Crystal & Symmetry & System & Theory & Remark & Result \\
\hline
KHfCl$_{3}$ & P6$_{3}$/mmc, no. 194 & - & MS-B86bl & doubtful: it includes the strain energy of another functional's geometry & formation energy -1.41 eV/atom \\
MgTi$_{5}$ & P-6m2, no. 187 & neutral titanium vacancy (site 3 of 3), simulation box of 24 atoms & PBEsol & - & density of states within about 0.4 eV of the Fermi level 1.266 states/eV per atom \\
ScMoC$_{2}$ & - & (11-20) surface slab, slab thickness of about 8 Å, indexed in the ordered cell, Sc atoms nearest the surface replaced with Hf & HSE06 & doubtful & work function 3.94 eV \\
Sb3AsSe6 & P21/m & - & r²SCAN & - & theoretical gap between filled and empty levels 0.145 eV \\
In$_{4}$AlN$_{2}$As$_{3}$ & Cm, no. 8 & silicon atom occupying an indium lattice site (next to 4 As), sublattice concentration 1/12 & HSE06 & - & density of states within about 0.4 eV of the Fermi level 0.069 states/eV per atom \\
AuCu2Zn & I4/mmm & (100) surface, 5.6 Å film & PBEsol & - & density of states within about 0.2 eV of the Fermi level 0.314 states/eV per atom \\
La$_{2}$AuIn$_{8}$ & P4/mmm, no. 123 & strontium atom occupying a lanthanum lattice site, sublattice concentration 1/8 & PBEsol & - & lattice constant a 4.771 Å; lattice constant c 12.24 Å; mean distance from the doped site to its 13 nearest neighbours 3.368 Å; change in volume per atom 0.236 % \\
AgZnCdAlS$_{4}$ & I-4, no. 82 & - & PBEsol & - & density 4.307 g/cm³; mean distance to the nearest neighbour 2.334 Å; lattice constant a 5.626 Å; lattice constant c 10.74 Å; mean distance from Zn to its 4 nearest neighbours 2.325 Å; mean distance from Cd to its 4 nearest neighbours 2.524 Å \\